Simulation summary

Co3Pt3Ni (R3m), (11-20) face, 6.6 Å slab by DFT-PBEsol => surface energy 2.37 J/m²